Computed values

Calculations on Hf substituting for Zr in Zr2Ir2NiCuAl2 (space group P-4m2) (25% Hf) with DFT-PBEsol yield a density of states within about 0.4 eV of the Fermi level of 0.622 states/eV per atom.